Calculated properties

Crystal	Symmetry	System	Method	Remark	Result
Be-doped antipolar orthorhombic Pbca ZrO$_{2}$ with 6.25% Be on the cation sites and 3.12% charge-compensating O vacancies on the O sites	-	zero pressure, one Zr$_{30}$Be$_{2}$O$_{62}$ SQS	r2SCAN+rVV10	not checked against measurements	ΔE vs. Pca2_1 -1.9 meV per formula unit
CH$_{3}$C(CH$_{2}$)OH(a) → CH$_{3}$C(CH)OH(a) + H(a) on the Al-terminated (100) face of RuAl	-	-	r2SCAN+rVV10//rev-vdW-DF2	not checked against measurements	Δ$_{r}$E for separately adsorbed species 0.40 eV
bare (0001) face of ruthenium	-	tetrakis(tert-butoxo)hafnium adsorbed on a full inhibitor layer of ethanol (bound by EtOH → C2H5O* + ½ H2; 5.7 per nm²), less one molecule per cell,, in-plane cell area 1.57 nm²	r2SCAN+rVV10	not checked against measurements	molecular adsorption energy, E(surface + molecule) − E(surface) − E(molecule) -0.91 eV
cubic In$_{2}$O$_{3}$ (space group Ia-3) in which Ge replaces 3.12% of the In atoms (9.5×10²⁰ cm⁻³)	-	neutral dopants periodically arranged on sites of symmetry -3 with 6-fold oxygen coordination, undoped lattice constants from r2SCAN, SOC omitted	HSE06 on r2SCAN geometries	this method missed its lab check; another form is close in energy, and other methods may prefer it	calculated electron-induced band gap change in the pristine host (jellium model, equal carrier density) -0.108 eV; upward shift of the absorption onset energy (pristine host, same electron density, uniform neutralising background) 1.134 eV; electron optical mass in the jellium-doped pure host at equal carrier density 0.368 m0; unscreened ħω_p (undoped host, same electron count, jellium background) 1.89 eV
free-standing (110) slab of monoclinic (P21/c) Hf$_{0.5}$Zr$_{0.5}$O$_{2}$ with 8 cation layers	-	Hf and Zr on alternating planes, each surface covered with 2 H$_{2}$O per 38 Å² cell	r2SCAN on r2SCAN+rVV10 geometries	not checked against measurements	total energy referenced to the bulk monoclinic (P21/c) crystal and isolated H$_{2}$O molecules at T = 0 K 53.4 meV per cation; ΔE$_{bulk}$ of the parent phase relative to the m-phase (P21/c) 0.3 meV per cation
electron-impact fragmentation of Sb(SH)$_{3}$ gas into the positive ion Sb(SH)$_{2}$⁺ and the negative ion SH⁻	-	-	CCSD(T)//ωB97X-D3(BJ)	not checked against measurements	reaction threshold energy from thermochemistry at 0 K 7.56 eV
aqueous acid attack by H$_{3}$O⁺ on cluster-modeled low-k organosilicate (Si(OSiH$_{3}$)$_{2}$(OH)-CH$_{3}$) with hydrolytic Si-C bond rupture	-	dissociative reaction path, 1 M etchant, 3 added explicit waters	ωB97M-V/SMD//B3LYP-D4	this method missed its lab check; probably too high, as the hydronium must stay beside the bond	Gibbs free energy of the reactant complex relative to the separated reactants at 25 °C 38.0 kJ/mol; Gibbs energy of the first transition state relative to the separated reactants (Si-C breaks and 3 H transfers, 25 °C) 193.6 kJ/mol; Gibbs energy of the first intermediate relative to the separated reactants (with the bond broken and nothing in its place, 25 °C) 177.3 kJ/mol; Gibbs energy of the second intermediate relative to the separated reactants (with the bond whole, 25 °C) 184.1 kJ/mol; free energy of the product complex with respect to the isolated reactants at 25 °C -43.5 kJ/mol
Rh(111) (clean surface)	-	ordered monolayer of the thiol C12H26S (R-SH → RS* + ½ H2, R = dodecyl), Γ = 4.6 molecules nm⁻², 2/cell	rev-vdW-DF2	this kind of calculation missed its lab check; such changes were mostly too negative	overlayer-induced change in work function ΔW -1.73 eV
amorphous InGaZnO4	-	O atom (of a hydroxyl; neighbours Zn at 1.93 Å (which has 4 O), In at 2.08 Å (6 O); H at 0.986 Å; 0.99 Å from the defect) at interstitial H (charge +1; as a hydroxyl; nearest metals Zn at 2.5 Å, In at 2.6 Å, Ga at 3.0 Å, In at 3.0 Å and In at 3.2 Å), 1 eV broadening, energy scale calibrated to ZnO's measured peak	LAK with a full core hole on r2SCAN geometries	such values missed their lab check; a learned potential made the glass; includes a lasting rearrangement of the glass	leading-edge position of the O K-edge XAS at σ$_{abs}$ = 0.25 Mb 533.29 eV; O K-edge XAS intensity-weighted average energy (IWAE, 528–548 eV) 539.44 eV; O K-edge absorption peak energy (single peak) 538.9 eV
w-AlN	-	substitutional As impurity at the N site (AsN), charge +2, spin 1, about Cs symmetry, nucleus: N with 4 Al at 1.85 to 1.90 Å, 3.02 Å from the atom with the most spin	PBEsol on HSE06 geometries	-	isotropic part of the nitrogen-14 hyperfine tensor 2.71 MHz; b(¹⁴N) in A∥ = a + 2b 2.00 MHz; ¹⁴N nuclear quadrupole coupling constant 0.26 MHz; N↑ − N↓ in the atom's Voronoi cell 0.077 electrons
monoclinic Ga$_{2}$O$_{3}$	-	Ga vacancy defect (VGa), 4-fold O-coordinated Ga site, mean distance 1.84 Å, total magnetic moment 2 μB for q = -1 and 1 μB for q = -2, metastable configuration for q = -2	DD-r2SCAN	one charge is never the lowest (negative U)	trap level E$_{t}$ − E$_{v}$ (-/2-) 3.06 eV; trap depth E$_{c}$ − E$_{t}$ (-/2-) 2.48 eV
the reaction Mo(CH2CHCH2)* → Mo(CH2CCH2)* + H* on Mo(111)	-	-	harmonic transition-state theory on rev-vdW-DF2	this method missed its lab check on barriers	log10 k$_{fwd}$ (s⁻¹) at 200 °C 5.8; log10 k$_{fwd}$ (s⁻¹) at 300 °C 7.0; log10 k$_{fwd}$ (s⁻¹) at 400 °C 7.8; log10 of the site-normalized backward rate constant in s⁻¹ at unit coverages, 300 °C 5.6
B2 ScRu	Pm$\bar{3}$m, cubic	-	TASK	not checked against measurements	Sharvin conductance per unit area through the (001) plane 1.02 ×10¹⁵ S/m²; Sharvin conductance per unit area through the (110) plane 1.16 ×10¹⁵ S/m²; Sharvin conductance per unit area through the (111) plane 1.22 ×10¹⁵ S/m²; orientation-averaged ballistic conductance per unit area 1.14 ×10¹⁵ S/m²
perovskite SrTiO$_{3}$ with 1 Sr replaced by Ba in a supercell of 4 formula units	-	(001) film clamped to the lattice of LaNiO3, space group Cmm2	r2SCAN+rVV10	not checked against measurements; for one orientation of the dopants	energy of the strained cell relative to the stress-free cell 108.7 meV per formula unit; in-plane stress (σ$_{xx}$ + σ$_{yy}$)/2 (tensile positive) -9.6 GPa; biaxial strain (positive = tensile) -3.02 %
gaseous TaCl4(NEtMe)⁻	-	doublet, anion of: tetrachloro(ethylmethylamido)tantalum	ωB97X-D3(BJ)	-	highest chlorine atomic spin population (Hirshfeld) 0.06; Hirshfeld spin population on the NEtMe ligand 0.07
amorphous In-Ga oxide (In:Ga = 3:1)	-	In atom (neighbours O at 2.11, 2.14, 2.15, 2.21, 2.34 and 2.40 Å; nearest metal In at 3.24 Å; 2.05 Å from the defect) at an O vacancy (charge +2; the missing O was bonded to 2 In and 1 Ga; nearest metals In at 2.1 Å, Ga at 2.4 Å, In at 2.8 Å, In at 3.1 Å and In at 3.5 Å)	DFT (r2SCAN)	not checked against measurements; a learned potential made the glass; includes a lasting rearrangement of the glass; without the cell's charged background, about 0.2 eV higher per unit of positive charge; with the core hole its sign may differ	In 1s XPS binding energy shift (initial-state approximation) referenced to the mean of all In sites in the defect-free film 0.44 eV; In 1s BE shift (initial state only, same atom, defective minus pristine) 0.48 eV
LuOs$_{2}$Si$_{2}$	I4/mmm, tetragonal	structure optimized with r2SCAN	LAK	-	Sharvin conductance per unit area through the (001) plane 0.683 ×10¹⁵ S/m²; Sharvin conductance per unit area through the (100) plane 0.601 ×10¹⁵ S/m²; Sharvin conductance per unit area through the (110) plane 0.568 ×10¹⁵ S/m²; Sharvin conductance per unit area through the (101) plane 0.625 ×10¹⁵ S/m²; Sharvin conductance per unit area through the (111) plane 0.577 ×10¹⁵ S/m²
Si(110) slab with H atoms on the remaining surface sites	-	band of the symmetric B-H stretch of BH2 bonded to Si (one mode per cell) at the reacting site after the step BH3(g) → BH2* + H* (at two bonded surface atoms (bare Si and bare Si)), 1.3 nm² per periodic cell	r2SCAN+rVV10	not checked against measurements; this method's intensities are noisy on Si and Ge, and weak ones by twofold or more; the product may have lower forms	IR intensity per cell with the field normal to the surface 35 km/mol
gaseous Al(iBu)⁺	-	doublet, cation of: isobutylaluminium	ωB97X-D3(BJ)	-	Hirshfeld charge on Al 0.71 e; Hirshfeld charge on the isobutyl ligand 0.29 e; Hirshfeld spin population on the Al atom 0.59; Hirshfeld spin population on the isobutyl ligand 0.41
hydroxylated monoclinic HfO$_{2}$($\bar{1}$11) with 2.3 terminal and 2.3 bridging OH/nm²	-	reaction O-H* + MoO2Cl2 → O-MoO2Cl* + HCl (first ligand exchange), in-plane supercell area 1.31 nm²	r2SCAN+rVV10	the saddle covers only part of the step	ΔZPE‡ (transition state minus adsorbed state) -0.01 eV; ZPE correction to the transition state energy, referenced to the separated reactants 0.03 eV
gaseous NbO(OMe)3	-	name: trimethoxooxoniobium	r2SCAN-D4//ωB97X-D3(BJ)	not checked against measurements	IP_vert 9.32 eV; adiabatic IE 9.26 eV; adiabatic electron affinity 0.05 eV; vertical detachment energy (VDE) of the anion 1.01 eV
process HF + SiHF(GeH$_{3}$)$_{2}$ → SiF$_{2}$(GeH$_{3}$)$_{2}$ + H$_{2}$ in the aqueous phase	-	in pure water, 1 M undissociated molecules, continuum solvation only	r2SCAN-D4/SMD//B3LYP-D4	checked against only a few measurements; the continuum hydrates HF too weakly	Gibbs free energy change for the reaction at 25 °C -112.0 kJ/mol
Zr substituting for Al at the Σ9 (221)[1-10] symmetric tilt grain boundary in CsCl-type NiAl	-	one Zr atom per 0.25 nm² of boundary, pulled along its normal at 0 K with the lateral lattice held, 56-site bicrystal 4.0 Å across at its narrowest with boundaries 14 Å apart, strain counted from the clean bicrystal's length, tension positive	DFT (PBEsol)	a lower structure of the boundary may exist	normal stress at 0% strain -3.7 GPa; normal stress at 3% strain 3.9 GPa; normal stress at 6% strain 9.9 GPa; normal stress at 9% strain 14.3 GPa; normal stress at 12% strain 17.2 GPa; normal stress at 15% strain 18.9 GPa
interstitial hydrogen in amorphous gallium zinc oxide (Ga:Zn = 1:1)	-	sample #6, 162 atoms	HSE06 (relaxed in HSE06)	a learned potential made the glass; not checked against measurements; the RPA puts such levels lower in energy	E$_{c}$ − E(+1/-1) between the ground-state sites of the two charge states (q = -1: hydride only) -0.41 eV; energy of the conduction band minimum relative to the (+1/-1) transition level, between each charge state's most favourable site -0.29 eV
a-In-Zn-O (cation ratio In:Zn = 1:1)	-	O atom (bonded to 2 In and 2 Zn; to 2 In and 1 Zn without the defect; 2.86 Å from the defect) at interstitial H (charge -1; as H on metal; nearest metals In at 2.0 Å, In at 2.0 Å, Zn at 2.8 Å, In at 2.9 Å and In at 3.8 Å)	LAK on r2SCAN geometries	such values missed their lab check; a learned potential made the glass; usually not the lowest form at this charge	nuclear quadrupole coupling constant C_Q of ¹⁷O 3.31 MHz
process e⁻ + Pd(OAc)$_{2}$ → Pd(OAc) + OAc⁻ (dissociative attachment, gas phase)	-	-	r2SCAN-D4//ωB97X-D3(BJ)	not checked against measurements	reaction threshold energy from thermochemistry at 0 K 0.67 eV
the gas-phase dissociative electron attachment e⁻ + MoF2(NH2) → MoF2 + NH2⁻	-	-	PBE0-D3(BJ)//ωB97X-D3(BJ)	not checked against measurements	reaction threshold energy from thermochemistry at 0 K 3.16 eV
initial complex of RhCl(CO)$_{2}$ with SiH$_{2}$I$_{2}$ on the gas-phase ligand-exchange pathway to RhI(CO)$_{2}$ + SiH$_{2}$ClI	-	2S+1 = 1	ωB97X-D3(BJ)	-	r(Si–Cl) for the bond made in the reaction 2.82 Å; Mayer bond index of the Si-Cl bond that the reaction creates 0.26
α-cristobalite SiO2(101) with 4.9 single silanols per nm²	-	band of the bend of OH bonded to Si (mixed with the motion of the slab's own bonds; Si-O stretch of OH bonded to Si; the higher in wavenumber of 2 such; 5 modes per cell) at the reacting site before the step O-H* + Si(nPr)(OMe)3 → O-Si(nPr)(OMe)2* + MeOH, 1.6 nm² cell	r2SCAN+rVV10	-	weight of the assigned motion in the band 61 %
single interstitial Cu atom in a-Al$_{2}$SiO$_{5}$	-	in the -1 charge state, mean over the most stable site of each cell	DFT (r2SCAN)	this method missed its lab check; a learned potential made the glass	nearest-neighbor distance of Cu 1.99 Å
isolated Ge⁰–Pt⁰ atom pair	-	collision treated classically, repulsive wall only, lowest state found, as a function of relative translational energy	scalar-relativistic LDA	not checked against measurements	σ$_{MT}$(E = 100 eV) 4.58 Å²; σ$_{MT}$(E = 300 eV) 3.04 Å²; σ$_{MT}$(E = 1000 eV) 1.73 Å²; σ$_{MT}$(E = 3000 eV) 0.967 Å²
the gas-phase dissociative electron attachment e⁻ + TiF2Cl → TiF2 + Cl⁻	-	-	ωB97M-V//ωB97X-D3(BJ)	not checked against measurements	reaction threshold energy from thermochemistry at 0 K 1.17 eV